| formula | symmetry | theory | result |
|---|---|---|---|
| KMnScF6 | P-31c | r2SCAN+U | formation energy -3.56 eV per atom |
| CrSnSe2 | P21/m | r2SCAN+rVV10 | resistivity times mean free path along worst axis 259 ×10⁻¹⁶ Ω m² |
| orthorhombic IrIn<sub>3</sub>F | Cmmm | r2SCAN+rVV10 | resistivity times mean free path along worst axis 23.3 ×10⁻¹⁶ Ω m² |
| monoclinic Ca<sub>2</sub>VN<sub>3</sub> | C2/c | r2SCAN shifted to the HSE06 gap | onset of direct absorption at 1 per μm 2.83 eV; theoretical onset above band gap 0.08 eV; onset of direct absorption at 10 per μm 2.97 eV; direct absorption at 589 nm 0.00 per μm; efficiency of an ideal solar cell 0.5 μm thick by direct absorption 6.4 % |
| tetragonal LaIn<sub>2</sub>Ga | P4/mmm | DFT (r2SCAN) | resistivity times mean free path along worst axis 15.8 ×10⁻¹⁶ Ω m² |
| Sr2CaRh2 | Immm | DFT (r2SCAN) | reflectance (450 nm) 44 %; reflectance (550 nm) 45 %; reflectance (633 nm) 44 %; reflectance (650 nm) 45 % |
| monoclinic CaGeIrO<sub>5</sub> | C2/c | r2SCAN shifted to the HSE06 gap | refractive index at long wavelengths 3.01; electronic permittivity 9.07; birefringence at long wavelengths 2.233; birefringence at 589 nm 0.699; onset of direct absorption at 1 per μm 1.57 eV; theoretical onset above band gap 0.06 eV |
| cubic Sr<sub>2</sub>TmReO<sub>6</sub> | Fm-3m | DFT (r2SCAN) | site moments without 4f moments (Re) 0.92 μB; site moments without 4f moments (O) 0.03 μB |
| low-temperature monoclinic BiPO<sub>4</sub> | - | r2SCAN shifted to the HSE06 gap | refractive index at long wavelengths 2.00; electronic permittivity 3.98; refractive index at 589 nm 2.03; birefringence at long wavelengths 0.045; birefringence at 589 nm 0.047; Abbe number 37 |
| tetragonal Eu<sub>2</sub>Sc<sub>2</sub>Ge<sub>2</sub>O | I4/mmm | DFT (r2SCAN) | field gradient Vzz (O) 0.54 ×10²¹ V/m²; field gradient's asymmetry (O) 0.00; quadrupole coupling size (O) 0.337 MHz; highest NQR line (O) 0.101 MHz |
| trigonal KSrCrCl<sub>6</sub> | P-31c | r2SCAN+U+rVV10 | nearest neighbours (Cr–Cl) 2.37 Å; nearest neighbours (Sr–Cl) 2.88 Å; nearest neighbours (K–Cl) 3.07 Å |
| tetragonal ZrPd<sub>4</sub>As<sub>2</sub> | P4<sub>2</sub>/mnm | DFT (r2SCAN) | electrons per atom (filled shells, Zr 4d) 2.9; band centre from the Fermi level (filled shells, Zr 4d) -2.29 eV; electrons per atom (filled shells, Pd 4d) 9.2; band centre from the Fermi level (filled shells, Pd 4d) -3.34 eV; electrons per atom (filled shells, As 4s) 1.6; band centre from the Fermi level (filled shells, As 4s) -12.30 eV |